DFT results

compound  space group  functional  electron mass (along c) [m_e]  electron mass (along a) [m_e]  electron mass (along b) [m_e]
CaMn2PN  Cmcm  r2SCAN meta-GGA  0.59  1.2  9.8